Calculated properties

Formula & Space group & Case & Theory & Remark & Result & experiment \\
\hline
Ag$_2$S$_5$Sr$_2$Zr(010) surface & C2/m & 3.9-Å-thick slab & LDA & - & calculated smallest direct gap 2.681 eV & - \\
FeIr$_3$Ru & - & thin film exposing the (001) face, ≈10-Å-thick layer, indices in the ordered crystal's lattice basis & vdW-DF-C09 & - & electron work function 5.27 eV & - \\
IrRh3 & Pm-3m & Co substituting for Rh, 1 in 24 & r2SCAN & - & N(E) within ~0.4 eV of E$_F$ 1.192 states/eV per atom; spin polarization near the Fermi level -0.42 %; net μ$_{spin}$ per cell 1.951 μ_B; maximum local spin moment 2.111 μ_B & - \\
C40 VSi2 & P6222 & - & PET-MAD-S 1.6 (machine-learned potential) & - & E$_f$ -0.46 eV/atom & formation enthalpy = -30 kcal/mol (298 K) \\
AsFeNi & P$\bar{6}$2m & - & PBEsol & not the ground state & length of lattice vector a 5.951 Å; cell length c 3.487 Å & - \\
Ag$_3$AuY$_2$(110) surface & P4mm & 10.4-Å-thick slab & HSE06 & doubtful & N(E) within ~0.2 eV of E$_F$ 0.501 states/eV per atom & - \\
Ag$_7$Cu$_2$ & C2/m & neutral Ag self-interstitial, copper-rich, 36 atoms/cell & BEEF-vdW & doubtful: it includes the strain energy of another functional's geometry & E$_f$ 2.77 eV & - \\
Ni$_3$Sn & I4/mmm & - & v2-sregTM & - & N(E) within ~0.2 eV of E$_F$ 0.641 states/eV per atom; average electron speed at the Fermi level 3.961 10⁵ m/s & - \\
Cd$_3$Se$_2$Te$_2$Zn & Pmm2 & Ga substituting for Cd (site 1 of 3), on 1 of 12 sublattice sites & r2SCAN & - & length of lattice vector a 4.390 Å; length of lattice vector b 4.402 Å; cell length c 12.51 Å; average distance from the dopant site to its 4 nearest neighbors 2.656 Å; volume change per atom -0.174 % & - \\
SbSe & C2/m & neutral Se interstitial, 36-atom cell, Sb-rich & r2SCAN+D3(BJ) & - & E$_f$ 0.84 eV & - \\
Al$_3$NiPtRh(110) surface & P4mm & 4.1-Å-thick slab & PBEsol & - & surface formation energy 1.81 J m-2 & - \\
BaCu$_8$P$_4$ & P$\bar{1}$ & - & HSE06 & - & calculated band gap E$_g$ 0.00 eV & - \\